We ran r2SCAN+rVV10//rev-vdW-DF2 on MoO2Cl2* dissociation to MoO2Cl* + Cl* on O/Mo(110) with 10.7 O atoms/nm² (1.12 nm² of surface per periodic cell) (remark: the same calculation in rev-vdW-DF2 missed its lab check on clean surfaces' barriers; the layer rearranges into a higher form than its reference, and a lower one may exist; an adsorbed state may be short-lived; it may split as it lands; the layer has a lower arrangement that the search missed; the saddle has no imaginary mode on a rigid slab; DFT didn't follow the whole path) and found that its activation barrier from the adsorbed reactant is 0.24 eV.